| Crystal | Symmetry | System | Theory | Remark | Result |
|---|---|---|---|---|---|
| Mo5Ag | P2/m | - | DFT-HSE06 | - | calculated band gap 0.00 eV |
| CaCu6As2 | P4/mmm | point defect As_Cu^{0} (12-fold site), cell size N_atoms = 36 | DFT-r2SCAN | - | density of states within about 0.4 eV of the Fermi energy 0.288 states/eV per atom |
| Pb3SnS2Se2 (110) surface | P4/mmm | film 6.0 angstroms in thickness | DFT (LDA) | - | CBM depth below vacuum 3.31 eV |
| LaZnAsN | R3m | (11-20) surface, 4.0 Å film | DFT-r2SCAN | - | work function φ 3.97 eV |
| CaTlSCl | R3m | sheet, 2-layer-thick film | DFT (LDA) | doubtful | E_vac − E_VBM 7.13 eV |
| CaPd3Bi | Imma | point defect Bi_Ca^{0}, cell size N_atoms = 30 | DFT-r2SCAN | - | avg. 1NN radial relaxation around the defect (+ outward, − inward) -0.073 Å; maximum host-atom displacement 0.277 Å |
| TaNb5W2 (100) surface | I4/mmm | film 6.9 angstroms in thickness | DFT-PBEsol | - | density of states within about 0.2 eV of the Fermi energy 1.119 states/eV per atom |
| CsGaBr4 (cesium tetrabromogallate) | Pnma | (100) facet, film 18.2 angstroms in thickness | MS0 | - | E_vac − E_VBM 6.73 eV |